Calculated properties

HISS+SOC gives the (001) surface plane of Ru1 Ta2 (No. 139) (4.8 Å film) a density of states within about 0.2 eV of the Fermi level of 0.958 states/eV per atom.